r2SCAN+rVV10 run on a single Zn adatom on Rh(100) (remark: the program warned about an electronic state) finished: shortest distance to an Rh atom at the transition state of the lowest-barrier hop = 2.42 Å, perpendicular height at the transition state for the most favourable hop, referenced to the clean surface's highest atom = 1.98 Å, Bader charge at the saddle point of the lowest-barrier hop = 0.32 e, abs(ms) of the adatom from Hirshfeld partitioning, saddle point of the lowest-barrier hop = 0.00 Bohr magnetons